formula  space group  functional  bulk modulus B [GPa]
monoclinic Co₅V₃TiScLi₃Ge₅  Cm, no. 8  r2SCAN+rVV10  162